Calculated properties

At the RPBE level, the bcc-Mo Σ5 (001) twist grain boundary containing Zn (solute coverage of 1.01 nm⁻²) (remark: the same calculation in r2SCAN missed its lab check) shows a minimum segregation energy over all sites, relative to the most stable bulk Mo site (negative if bound) of -0.45 eV.